Computed values

thermal NiSi2 ALD (first pulse: Cp2Ni, second pulse: SiH2I2, substrate: Si-terminated NiSi2(111)), doses: 10 Pa for 2 s then 100 Pa for 10 s, with 5 s purges
functional: a mean-field microkinetic model on rev-vdW-DF2 (worse than guessing on published processes)
remark: this model missed its lab check; growth from the precursor alone may be false; the model has no sink for the precursor's carbon, so any that stays limits growth; some by-products' volatility is assumed; no growth of NiSi2; that may be false, as this functional puts deposition too far uphill
net Ni gain per ALD cycle at a substrate temperature of 100 °C: 0.00 atoms/nm²
net Si gain per ALD cycle at a substrate temperature of 100 °C: 0.00 atoms/nm²

GaAs, Mg_{i}, charge +2
functional: HSE06 (partly with r²SCAN force constants) + T-matrix
remark: not checked against measurements; the defect's scattering is probably a little low; a weak resonance can come from the cell's size
frequency of resonant phonon scattering: 4.4 THz

ZnO, Co_{Zn}, charge 0, spin 3/2, about C3v symmetry, nucleus: Co with 4 O at 1.97 to 1.99 Å, part of the defect and with the most spin
functional: HSE06
remark: transition-metal guests' couplings missed their lab check; the orbital term is left out, and may be large
smallest-magnitude principal value of the ⁵⁹Co hyperfine tensor: -143 MHz
cobalt-59 hyperfine coupling tensor eigenvalue with the second-largest absolute value: -143 MHz
largest-magnitude principal value of the ⁵⁹Co hyperfine tensor: -152 MHz
core-polarization contribution to the isotropic hyperfine coupling of ⁵⁹Co: -228 MHz

CH3 on Si(100)(2×1) with a single OH and a single H on each dimer, the OH groups aligned on one side of the row, coverage 0.85 per nm², intact
functional: RPBE-D3//r²SCAN+rVV10
remark: not checked against measurements; a self-trapped state could be lower; the gap nearly closes, so it's sensitive to the cell and method; at best metastable, as a reacted form is lower in r2SCAN+rVV10; a bond of the surface opens
adsorption energy E_ads (negative = exothermic): -1.01 eV

perovskite SrTiO3 supercell of 8 formula units with 1 Ti replaced by Al and another 1 by Ta, lowest arrangement found, stress-free, space group Pm, pseudocubic axes a ≤ b ≤ c
functional: LDA
remark: the same calculation in PBEsol on the r2SCAN+rVV10 structure missed its lab check
ε_∞ along a: 5.75
high-frequency dielectric constant along b: 5.75
optical-frequency dielectric constant for E ∥ c: 5.88

amorphous Al2O3 on amorphous In3GaZn2O8, model's 6 O atoms bonded to one Ga, one In and one Zn in the amorphous In3GaZn2O8 in a stack
functional: PBEsol on HSE06 geometries
remark: atoms' shifts narrowly missed their lab check; one small model of the interface
mean initial-state O 1s core-level shift (CLS), referenced to the average BE inside the a-In3GaZn2O8: -0.11 eV
initial-state O 1s XPS shift (minimum, referenced to the average peak position inside the amorphous In3GaZn2O8 film): -0.78 eV
highest O 1s core-level BE shift excluding final-state effects, referenced to the mean line inside the amorphous In3GaZn2O8: 0.30 eV

monoclinic ZrO2 in P2_1/c, S_{O}, on the O site with 3 Zr neighbours at a mean 2.09 Å, net spin 1 μB at charge +3 and 0 μB at charge +2, in a metastable form at charge +2
functional: HSE06
remark: it has rearranged away from the named sites; one charge is never the lowest (negative U); such values missed their lab check
Franck–Condon energy E_FC in final charge state +3, from the ground-state geometry of initial charge state +2: 1.00 eV
Huang–Rhys factor for lattice relaxation after the charge-state change +2 → +3, evaluated in charge state +3: 24
effective phonon energy at charge +3, +3/+2 configuration coordinate: 34 meV
Franck–Condon energy E_FC in final charge state +2, from the ground-state geometry of initial charge state +3: 1.11 eV
Huang–Rhys factor for lattice relaxation after the charge-state change +3 → +2, evaluated in charge state +2: 27
effective phonon energy at charge +2, +3/+2 configuration coordinate: 35 meV

amorphous oxide with a metal composition of In:Ga:Zn = 2:2:1, O atom (bonded to 1 In and 2 Ga; to 2 In and 2 Ga without the defect; 3.77 Å from the defect) at interstitial H (charge +1; as a hydroxyl; nearest metals Ga at 2.3 Å, Zn at 2.6 Å, Ga at 2.9 Å, In at 3.1 Å and Ga at 3.2 Å)
functional: LAK on r²SCAN geometries
remark: such values missed their lab check; a learned potential made the glass; includes a lasting rearrangement of the glass
¹⁷O C_Q: 3.89 MHz

one hydrogen atom at an oxygen vacancy site in amorphous InGaZnO4 with a low density of 4.75 g/cm³, charge 0, with H bonded to In at 1.76 Å, Zn at 1.93 Å, and 2.67 Å from the nearest O
functional: r2SCAN
remark: a learned potential made the glass
Bader charge of the hydrogen atom: -0.37 e

β-Si3N4 in P63/m, B on Si's site next to P on Si's site, charge +1, spin 1/2, about C1 symmetry, nucleus: Si with 4 N at 1.72 to 1.82 Å, 1.82 Å from the atom with the most spin
functional: DD-PBE0 on HSE06 geometries
spin density integrated over the atom's Voronoi cell: -0.001 electrons

α-cristobalite SiO2 cut along the (101) plane and hydroxylated to 4.9 Q³ Si–OH groups per nm², etch step (*O)3Zr(OH) + HCl(g) → (*O)3ZrCl + H2O(g) (HCl replacing OH; Zr in place of the reacting Si atom), 1.63 nm² cell
functional: HSE06-D3(BJ)//r²SCAN+rVV10 with a ωB97M-V cluster correction
remark: not checked against measurements
energy of the separated products relative to the separated reactants: -0.41 eV
E(adsorbed products) − E(separated reactants): -0.99 eV
desorption energy E_des of the volatile product: 0.58 eV

GeOF⁺ + F dissociation pathway of isolated GeOF2⁺
functional: ωB97M-V//ωB97X-D3(BJ)
remark: not checked against measurements
0 K dissociation energy: 3.41 eV

uncovered NiO(100) substrate, recoil ejection of O from the surface, kick along the outward normal to the O atom, which has 5 O-Ni bonds to the surface and is outermost, 1.38 nm² cell at 0 K, one trajectory after a recoil of 7.579 eV
functional: r²SCAN molecular dynamics
upward displacement of the O atom at 67.01 fs: 3.54 angstrom
upward displacement of the O atom at 88.01 fs: 4.06 angstrom

gaseous GaHBr2, name: dibromohydridogallium
functional: r²SCAN-D4//ωB97X-D3(BJ)
remark: not checked against measurements
adiabatic IP: 9.98 eV
vertical first electron affinity: 0.40 eV
adiabatic EA: 1.52 eV
vertical detachment energy of the anion: 2.61 eV

interstitial hydrogen in amorphous In2O3, 180-atom sample no. 4, Fermi level at the conduction band minimum, against ½H2
functional: HSE06
remark: a learned potential made the glass; not checked against measurements; the trap may ionise in a larger cell; includes a lasting rearrangement of the glass
ΔE_f of OH adjacent to two trapped electrons at its lowest-energy site (q = -1): 0.01 eV

hexagonal La2O3 in P-3m1, interstitial O, charge -1, spin 1/2, about C2h symmetry, nucleus: O with 4 La at 2.35 to 2.41 Å and 1 O at 2.47 Å, 2.47 Å from the atom with the most spin, mean of 2 alike
functional: HSE06
remark: this charge is never the stable one
¹⁷O isotropic hyperfine coupling constant: -21.9 MHz
¹⁷O dipolar hyperfine coupling T (A∥ = a_iso + 2T): -18.4 MHz
¹⁷O nuclear quadrupole coupling e²Qq/h: -0.72 MHz
asymmetry of the EFG tensor: 0.26
spin density integrated over the atom's Voronoi cell: 0.105 electrons
s contribution to the site's PAW-sphere spin magnetisation: 0.004 electrons

Pca2₁ Hf0.5Zr0.5O2 with 6.25% Ca on cation sites, compensated by vacancies on 3.12% of O sites, stress-free, one quasi-random Hf15Zr15Ca2O62 cell
functional: r²SCAN+rVV10
remark: not checked against measurements
cell parameter a: 5.257 angstrom
cell length b: 5.045 angstrom
lattice constant c: 5.103 angstrom

O at an interstitial site in amorphous Ga-Zn oxide (Ga:Zn = 1:5 at. ratio), at a site where it rests at charge 0 as a peroxide ion, with O bonded to Zn at 1.90 Å, Zn at 1.97 Å, and O bonded to Zn at 2.07 Å, Zn at 2.08 Å, Fermi level at the conduction band minimum, against ½O2
functional: HSE06 (relaxed in HSE06)
remark: a learned potential made the glass; not checked against measurements, and a related check on crystals missed; one site in one model
E^f (q = 0): 0.82 eV
E^f (q = -2): -1.43 eV

gas-phase addition reaction of MoO2I2 with CH3OH giving MoO(CH3O)(OH)I2
functional: transition-state theory with Eckart tunneling on CCSD(T)//ωB97X-D3(BJ)
remark: not checked against measurements; may be far slower at low pressure; its basis overbinds saddles with such heavy atoms, so the barrier is probably too low
log10 of the bimolecular rate constant in cm³/(molecule·s) at 100 °C (high-pressure limit): -24.6
log10 of the bimolecular rate constant in cm³/(molecule·s) at 200 °C (high-pressure limit): -22.6
log10 of the bimolecular rate constant in cm³/(molecule·s) at 300 °C (high-pressure limit): -21.2
log10 of the bimolecular rate constant in cm³/(molecule·s) at 400 °C (high-pressure limit): -20.2

amorphous oxide with a metal composition of In:Ga:Zn = 2:3:1, Zn atom (neighbours O at 1.93, 2.02, 2.04, 2.05 and 2.28 Å; nearest metal Ga at 2.67 Å; 5.21 Å from the defect) at an O vacancy holding one H (charge 0; as H on metal; the missing O was bonded to 1 In, 1 Ga and 1 Zn; nearest metals In at 1.9 Å, Zn at 2.1 Å, Ga at 2.3 Å, In at 3.3 Å and In at 3.4 Å)
functional: LAK on r²SCAN geometries
remark: not checked against measurements; a learned potential made the glass; it may ionize in a larger cell; the isotropic part lacks core polarization; this form is never the stable one in HSE06
⁶⁷Zn isotropic hyperfine parameter A_iso: 13.8 MHz
principal ⁶⁷Zn HFCC (smallest in magnitude): 13.0 MHz
principal value of A(⁶⁷Zn) with the second-largest magnitude: 13.2 MHz
⁶⁷Zn HFC tensor principal value of greatest magnitude: 15.1 MHz

amorphous oxide with a metal composition of In:Ga:Zn = 3:1:1, O atom (bonded to 3 In and 1 Zn; 3.73 Å from the defect) at an O vacancy (charge +2; the missing O was bonded to 1 In and 3 Zn; nearest metals Zn at 2.2 Å, Zn at 2.6 Å, In at 2.7 Å, Zn at 2.7 Å and Zn at 3.3 Å)
functional: HSE06 on r²SCAN geometries
remark: such values missed their lab check; a learned potential made the glass
¹⁷O C_Q: 2.90 MHz

gas-phase dissociative ionization e⁻ + InMe2(OH) → InMe(OH) + CH3⁺ + 2 e⁻
functional: PBE0-D3(BJ)//ωB97X-D3(BJ)
remark: not checked against measurements
0 K thermochemical limit for the reaction: 12.52 eV

Al in Fm-3m, B-steps, running along a close-packed direction with triangular microfacets, on the (111) surface, unreconstructed, one layer high, from the vicinal (221) surface with terraces 8.2 Å wide
functional: PBEsol
relaxation-induced lowering of the step energy E_step per repeat unit along the edge: 27 meV
total coordination deficit per step period relative to the terraces (r_cut = 3.41 Å): 2
period along the step edge: 2.84 angstrom
step height: 2.32 angstrom

m-Hf0.5Zr0.5O2 (-111) slab in vacuum (P21/c, 3 cation layers), Hf and Zr in alternate planes, with 4 × (O replaced by 2 F) on each face per 44 Å² cell
functional: r²SCAN+rVV10
remark: not checked against measurements
average bond length of surface F bonded to 1 cation: 1.88 angstrom
average atoms-in-molecules (AIM) charge per surface F atom bonded to 1 cation: -0.65 e
average bond length of 2-fold coordinated surface F: 2.15 angstrom
Bader partial charge averaged over surface fluorine atoms bridging 2 cations: -0.72 e
average bond length of 3-fold coordinated surface F: 2.24 angstrom
Bader partial charge averaged over surface fluorine atoms bridging 3 cations: -0.79 e